First-principles data

Crystal; Space group; Theory; Result
Sr4MnSnO8; P4/mmm; r²SCAN+U; "linear pressure coefficient of E_g 31.6 meV/GPa; calculated volumetric deformation potential of the energy gap -4.15 eV; calculated volume deformation potential of the minimum direct band gap -4.15 eV; d ln μ/d ln V of the magnetic moment μ 0.45; hydrostatic bulk modulus 131 GPa"
NaLa2RuO6; P21/c; r²SCAN; "linear pressure coefficient of E_g -11.3 meV/GPa; calculated volumetric deformation potential of the energy gap 1.30 eV; d ln μ/d ln V of the magnetic moment μ 0.10; hydrostatic bulk modulus 115 GPa"